## orthorhombic Cs2AgAuBr3Cl3 in Fmm2
optB88-vdW results
energy of mixing from Cs2AgAuCl6 and Cs2AgAuBr6 in the I4/mmm structure: 6.812 meV/atom

## Cs2AgAuBr5Cl in Fmm2
optB88-vdW results
energy of mixing from Cs2AgAuCl6 and Cs2AgAuBr6 in the I4/mmm structure: 2.963 meV/atom